the study of a defect in DD-RSH-CAM (with r2SCAN's lattice and size correction) predicts that an O monovacancy (VO) in barium thorate (Pnma) has a DD-RSH-CAM depth of the anion-vacancy donor level below the CBM of 1.91 eV, a defect acceptor ionization energy EA − EV from DD-RSH-CAM of 6.08 eV and a depth of the deepest CTL from the closest band edge (DD-RSH-CAM functional) of 3.23 eV. the study of a defect in DD-RSH-CAM (with r2SCAN+rVV10's lattice and size correction) predicts that N vacancy in CaCN2 (R-3m) has a DD-RSH-CAM depth of the anion-vacancy donor level below the CBM of 1.45 eV, a defect acceptor ionization energy EA − EV from DD-RSH-CAM of 5.51 eV and a depth of the deepest CTL from the closest band edge (DD-RSH-CAM functional) of 1.45 eV. the study of a defect in DD-RSH-CAM (with r2SCAN's lattice and size correction) predicts that a H monovacancy (VH) in Be7H12F2 (P32) has a DD-RSH-CAM depth of the anion-vacancy donor level below the CBM of 3.58 eV, a defect acceptor ionization energy EA − EV from DD-RSH-CAM of 6.42 eV and a depth of the deepest CTL from the closest band edge (DD-RSH-CAM functional) of 3.58 eV. the study of a defect in DD-RSH-CAM (with r2SCAN's lattice and size correction) predicts that a N monovacancy (VN) in MgZnSi2N4 (Pc) has a DD-RSH-CAM depth of the anion-vacancy donor level below the CBM of 1.76 eV, a defect acceptor ionization energy EA − EV from DD-RSH-CAM of 4.89 eV and a depth of the deepest CTL from the closest band edge (DD-RSH-CAM functional) of 1.76 eV. the study of a defect in DD-RSH-CAM (with r2SCAN's lattice and size correction) predicts that an O monovacancy (VO) in tetragonal lanthanum oxyfluoride has a DD-RSH-CAM depth of the anion-vacancy donor level below the CBM of 2.14 eV, a defect acceptor ionization energy EA − EV from DD-RSH-CAM of 6.89 eV and a depth of the deepest CTL from the closest band edge (DD-RSH-CAM functional) of 3.08 eV. the study of a defect in DD-RSH-CAM (with r2SCAN's lattice and size correction) predicts that a H monovacancy (VH) in Ra7H12Cl2 (P-6) has a DD-RSH-CAM depth of the anion-vacancy donor level below the CBM of 1.87 eV, a defect acceptor ionization energy EA − EV from DD-RSH-CAM of 4.65 eV and a depth of the deepest CTL from the closest band edge (DD-RSH-CAM functional) of 1.87 eV. the study of a defect in DD-RSH-CAM (with r2SCAN's lattice and size correction) predicts that a N monovacancy (VN) in ZnAl2SiN4 (Pc) has a DD-RSH-CAM depth of the anion-vacancy donor level below the CBM of 1.66 eV, a defect acceptor ionization energy EA − EV from DD-RSH-CAM of 4.65 eV and a depth of the deepest CTL from the closest band edge (DD-RSH-CAM functional) of 1.66 eV.